Q: What does RPBE//r2SCAN+rVV10 give for the reaction BH3 → BH2* + H* (dissociative adsorption) on bare cubic TaN(100), distorted (surface supercell of 1.54 nm²) (remark: not checked against measurements; a structure isn't fully relaxed; its electronic state is in doubt; the ideal slab's distortion is peculiar to this cell)?
A: The E(product) − E(separated reactants) is -1.38 eV.

Task: estimate the PBEsol result for the band of the S-H stretch of weakly hydrogen-bonded SH2 bonded to Zn (the 2nd highest in wavenumber of 3 such; one mode per cell) at the reacting site before the step S-H* + SiMe3(NMe2) → S-SiMe3* + HNMe2 on mixed adlayer of H₂S, SH and H on sphalerite-structure ZnS(110), formed by adsorbing one molecule per top-layer Zn and dissociating a third of the molecules (simulation cell of 1.2 nm²).
Answer: average length of the bonds undergoing the stretching vibration 1.391 angstrom

Task: estimate the LAK on r2SCAN geometries result for a Ga atom (bonded to 5 O at 1.86 to 2.00 Å) in indium gallium oxide (amorphous, 1 In per 5 Ga) (defect-free, melt-quenched sample 7) (remark: such values missed their lab check; a learned potential made the glass; the sign means little, as η is near 1).
Answer: gallium-71 quadrupolar coupling C_Q -15.6 MHz

Q: What does r2SCAN+rVV10 give for a surface O atom (bonded to H and 2 Al, and to Hf of the adsorbate; donating 2 H bonds to O; level with the adsorbate-free surface's top heavy atom) beside the adsorbed product of the step O-H* + HfI4 → O-HfI3* + HI on hydroxylated α-Al₂O₃(0001) (15.3 bridging OH/nm²) (areal coverage of 0.73 per square nanometer) (remark: the product may have lower forms)?
A: The r(O-H) is 0.99 angstrom, the shortest O-Al bond distance is 1.91 angstrom, the maximum O–Al bond length is 2.04 angstrom, the length of the O-Hf bond to the adsorbed species is 2.18 angstrom and the shortest donated H-bond distance d(H···O) is 2.05 angstrom.

Q: What does r2SCAN+rVV10 give for the reaction Na-O + NH3 → Na-NH2 + H-O of one molecule with one Na-O bond in Na₂Si₂O₅ (amorphous) (representative Na–O bond of 2.33 Å, attacked Na 5-coordinated by O, leaving O bonded to 1 Si and 3 Na at 94°, 101° and 113° to the bond, transition state) (remark: a learned potential made the glass; other bonds change too; the attacked bond doesn't fully break)?
A: The wavenumber of the imaginary mode with the remaining glass immobilised is 269 cm⁻¹, the interatomic distance from the attacked Na center to the leaving-group O is 2.55 angstrom, the Na–N distance (attacked atom to the molecule's N) is 2.25 angstrom, the distance d(N–H) between the molecule's N and the H being transferred is 2.57 angstrom and the d(O_leaving–H_transferred) is 0.98 angstrom.

Q: What does B2GP-PLYP-D3(BJ)//ωB97X-D3(BJ) give for the gas-phase dissociative ionization e⁻ + Pt(OH)(hfac) → Pt(hfac) + OH⁺ + 2 e⁻ (hfac: hexafluoroacetylacetonato) (remark: not checked against measurements)?
A: The thermodynamic threshold (T = 0 K) is 16.38 eV.

Q: What does ωB97M-V/C-PCM//B3LYP-D4 give for the aqueous cleavage of the Si-N bond of Si(SiH3)2(NH2)-NHSiH3 (a cluster model of silicon-rich nitride) by water (neat H₂O, associative path, 3 added explicit H₂O) (remark: this method missed its lab check; ωB97M-V's Si-N barriers are far below those from measured etch rates)?
A: The Gibbs free energy of activation ΔG‡ at 25 °C for the greatest climb from the reactants or any previously reached minimum is 84.6 kJ/mol and the log10 of the Eyring rate constant per bond (s⁻¹) in pure water at 25 °C is -2.0.

Task: estimate the r²SCAN result for Cu_Ga substitutional defect in the Ga core of a pure-edge Lomer dislocation in gallium arsenide (GaAs) (F4̄3m, cubic) (Burgers vector 1/2⟨110⟩, line along ⟨110⟩, glide plane (001), core structure: 5/7 ring, one defect per 16.0 Å of line) (remark: not checked against measurements; the crystal between the cell's cores is strongly sheared).
Answer: charge transition level ε(+1/0) in the bulk, relative to the VBM 0.01 eV, charge transition level ε(0/-1) in the bulk, relative to the VBM 0.12 eV and charge transition level ε(-1/-2) in the bulk, relative to the VBM 0.40 eV